Simulation summary

At the HSE level, La-site Hf complexed with a La vacancy (Hf(La)–V(La)) in A-type lanthana (charge +1, spin 1/2, about C1 symmetry, nucleus: La with 8 O at 2.29 to 2.95 Å, 2.79 Å from the atom with the most spin) (remark: a lower, rearranged state exists; the isotropic part lacks core polarization) shows a ¹³⁹La isotropic hyperfine coupling constant of -10.8 MHz and a lanthanum-139 axial hyperfine parameter b (with A∥ = a + 2b) of 2.92 MHz.